Simulation summary

A surface Mo atom (bonded to H and 10 Mo; level with the adsorbate-free surface's top heavy atom; one of 2 alike) beside reacted MeSH (split into CH3S (on Mo) and H (on Mo)) on bare Mo(110) slab (coverage 0.89 × 10¹⁴ cm⁻²) was studied in r2SCAN ΔSCF on r2SCAN+rVV10 geometries (remark: its lab check passed, but had no case like this; other products may be lower), where its Mo 3d5/2 core-level binding energy relative to EF (calibrated against one experimental peak) equals 227.75 eV, its Mo 3d5/2 binding energy shift relative to the substrate peak equals -0.15 eV, its initial-state contribution to the Mo 3d5/2 core-level shift relative to the substrate peak equals -0.01 eV and its screening component of the substrate-referenced molybdenum 3d5/2 binding-energy shift equals -0.14 eV.